β-Si₃N₄(0001) covered with NH₂ (6.0 nm⁻²) and NH (6.0 nm⁻²), band of the scissor of NH2 bonded to Hf and Si (mixed with the scissor of NH2 bonded to Hf; scissor of NH2 bonded to Si; 2 modes per cell) at the reacting site after the step N-HfCl(NH2)2* + NH3 → N-Hf(NH2)3* + HCl (earlier: HfCl4 binds at N-H and loses Cl as HCl, then NH3 replaces the grafted group's Cl with NH2, releasing HCl (twice)), 1.5 nm² cell / r2SCAN+rVV10 (remark: such values missed their lab check in r2SCAN+rVV10; the product may have lower forms) / lowest harmonic frequency in the band: 1564 cm-1 / highest harmonic normal-mode frequency within the band: 1595 cm-1
antiferroelectric PbZrO₃, interstitial Au / r2SCAN meta-GGA (remark: this charge state isn't settled) / Bader charge on Au for defect charge state q = +5: 1.01 e / Bader charge on Au for defect charge state q = -5: -0.66 e
Al(C2H5)3 adsorbed on Al/Co-terminated CoAl(110) precovered with 4.4 C2H5 per nm², 0.91 nm² cell / optB88-vdW//rev-vdW-DF2 (remark: the same calculation in rev-vdW-DF2 missed its lab check on clean surfaces; an adsorbed state may be short-lived; it may split as it lands; it binds differently on the clean surface) / shift in adsorption energy vs. the clean surface (positive if weaker): 0.73 eV
aminated (001) surface of monoclinic HfO₂ with 3.8 bridging NH₂ and 3.8 bridging OH groups per nm², S atom (bonded to 2 H, and to Hf of the surface; donating an H bond to O) of intact adsorbed H2S, coverage 0.95 per nm² / r2SCAN ΔSCF on r2SCAN+rVV10 geometries (remark: its lab check passed, but had no case like this; the surface is metastable, as it has a lower form) / S 2p3/2 binding energy (referenced to the vacuum level of the adsorbate-free surface, calibrated to one measured line): 168.46 eV
Ge(110) with a monolayer of F (one on each outermost Ge atom), etch step (*Ge)GeF3 + HF(g) → *GeH + GeF4(g) (HF breaking the last Ge-Ge back bond; once the site has reacted with 2 F2), 1.36 nm² cell / HSE06-D3(BJ)//r2SCAN+rVV10 (remark: not checked against measurements; may include the relief of strain in an etched pit; other bonds change too) / ΔE (separated reactants → separated products): -0.26 eV / reaction energy from separated reactants to adsorbed products: -0.58 eV / desorption energy of the gas-phase product: 0.33 eV
dried amorphous SiO2, with strained, exposed Si and 1.4 free OH per nm², C atom (bonded to 3 H and O; C-O 1.44 Å; one of 2 alike) of intact adsorbed SiPh(OMe)3, coverage 0.69 per nm² / r2SCAN ΔSCF on r2SCAN+rVV10 geometries (remark: its lab check passed, but had no case like this; one small patch, and a learned potential made the glass; the surface is metastable, as it has a lower form; at best metastable, as a reacted form is lower) / C 1s binding energy (referenced to the vacuum level of the adsorbate-free surface, calibrated to one measured line): 292.31 eV
hydroxyl-terminated α-Al₂O₃(0001) at a bridging OH coverage of 15.3 nm⁻², surface O atom (bonded to H and 2 Al, and to In of the adsorbate; 0.1 Å above the adsorbate-free surface's top heavy atom) beside the adsorbed product of the step O-H* + O-InMe2* → (O)2InMe* + CH4 (earlier: InMe3 binds at O-H and loses Me as CH4), coverage 0.73 per nm² / HSE06 ΔSCF on r2SCAN+rVV10 geometries (remark: its lab check passed, but had no case like this; the product may have lower forms) / O 1s binding energy (referenced to the vacuum level of the adsorbate-free surface, calibrated to one measured line): 536.40 eV / oxygen 1s core-electron binding energy shift (ΔCEBE) from the same level in the substrate: 2.25 eV
CH3 adsorbed on Ru(0001) precovered with 2.0 CH2CHCHCH2 per nm², 1.02 nm² cell / rev-vdW-DF2 / net charge of the adsorbed species by Bader analysis: -0.33 e / ΔWF on adsorption: -0.13 eV / top harmonic vibrational frequency of the adsorbed species: 2776 cm-1
HfZrO₄ (Pc, no. 7), complex formed by a substitutional Ta impurity at the Hf site and an O interstitial, polar orthorhombic phase, Hf and Zr in alternate (001) planes, charge -1, atom: Ta with 8 O at 1.96 to 2.29 Å, part of the defect / r2SCAN ΔSCF (remark: such values missed their lab check, which had only other elements; the frozen core may make Ta's shifts 10 to 20% too large) / ΔEB(Ta 4f) relative to Ta_Hf (q = +1): -0.51 eV / initial-state component of the Ta 4f XPS chemical shift, referenced to tantalum substituting for hafnium in the +1 charge state: -0.44 eV / core-hole screening contribution to the Ta 4f binding-energy shift with respect to substitutional Ta_Hf with charge +1: -0.07 eV
Mg3CdTe4 (P-43m), Pb on Cd's site, an ordered alloy, with the pure elements as reservoirs / r2SCAN+rVV10 with HSE06 band edges (remark: not checked against measurements) / ΔHf (EF = E_VBM + Eg/2): 0.95 eV / defect charge state q (EF at midgap): 0.00 e
amorphous Ta₂O₅ network, reaction Ta-O + CH3OH → Ta-OCH3 + H-O of one molecule with one Ta-O bond, at one 1.97 Å bond picked for a low transition state and for a low product, with the attacked Ta bonded to 6 O, and the leaving O to 2 Ta at an angle of 171° to the bond / r2SCAN+rVV10 (remark: barely checked against measurements; a learned potential made the glass; other bonds change too; probably about 0.2 eV too low, to judge by coupled cluster on molecules; the search is unsure in glasses with a metal; the attacked bond doesn't fully break) / transition-state energy relative to the gas-phase molecule and pristine glass: 0.08 eV / activation barrier ΔE‡ referenced to the molecule's most stable precursor state at the bond: 0.43 eV
diamond cubic Si, substitutional K dopant, neutral, 1 unpaired electron, K relaxed off the site / PBEsol (partly with r2SCAN force constants) + T-matrix and Boltzmann transport (remark: the same calculation in r2SCAN missed its lab check; leaves out scattering by the defect's spin or reorientation; from a small supercell, whose images affect the defect strongly; rough, as an atom is too loosely held to be harmonic; rough, as it relaxed to another structure than r2SCAN's; that move may be an artifact of one k-point; sensitive to a small gap between the defect's levels) / defect concentration giving ΔκL/κL,0 = −10% at 300 K: 1e+18 cm^-3 / defect concentration giving ΔκL/κL,0 = −50% at 300 K: 2.6e+19 cm^-3
wurtzite GaN (P63mc), Mg on Ga's site next to Zn on Ga's site, charge -1, spin 1/2, about C1 symmetry, nucleus: Ga with 4 N at 1.92 to 1.95 Å, 1.92 Å from the atom with the most spin, mean of 2 alike / r2SCAN on HSE06 geometries (remark: the sign means little, as η is near 1) / nuclear quadrupole coupling constant (NQCC) of gallium-69: 3.97 MHz
O vacancy near the interface of GeO₂-on-Ge(001) (structure model 2), 1.5 Å into the Ge from interface 1, total charge 0, reaction: Ge-Ge + H2 → Ge-H + H-Ge / HSE06 + transition-state theory with a kT/h prefactor (remark: one path at one site in one model; the products have a lower arrangement; not checked against measurements) / log10 k_−1 (k_−1 in s⁻¹, reverse step, ZPE-corrected) at 125 °C: -3.1 / log10 k_−1 (k_−1 in s⁻¹, reverse step, ZPE-corrected) at 400 °C: 3.7
amorphous gallium-zinc oxide (1:1 Ga:Zn), O atom (bonded to 1 Ga and 2 Zn; 3.03 Å from the defect) at an O vacancy holding one H (charge -1; as H on metal; the missing O was bonded to 2 Ga and 1 Zn; nearest metals Ga at 1.9 Å, Zn at 2.1 Å, Ga at 2.6 Å, Zn at 3.0 Å and Zn at 3.1 Å) / r2SCAN meta-GGA (remark: such values missed their lab check; a learned potential made the glass; metals trap two of the electrons) / ¹⁷O QCC (C_Q): 5.71 MHz / EFG asymmetry parameter η: 0.60
CH₂CHCHCH₂ + O → CH₂CHCHCH + OH reaction with all species adsorbed on Rh(100) / optB88-vdW//rev-vdW-DF2 (remark: not checked against measurements) / reaction energy at infinite separation of the adsorbed species: 0.03 eV